First-principles data

HfTe [P4/nmm] by r2SCAN+D4 → maximum directional plasma frequency ω_p,max 2.78 eV, ρλ product 27.5 10⁻¹⁶ Ω m², ρλ figure of merit along the optimum axis 23.4 10⁻¹⁶ Ω m², ρ × λ (worst-case axis) 41.9 10⁻¹⁶ Ω m²